Simulation summary

[r²SCAN] LaCu2Al10 [No. 69]: V/N = 17 Å³ per atom
[r2SCANh] HgPt35S36 [No. 47]: V/N = 19 Å³ per atom
[HSE06] ordered Ga0.25Al0.75N [No. 6]: V/N = 11 Å³ per atom
[r2SCAN+U] WSi2O6 [No. 15]: V/N = 12 Å³ per atom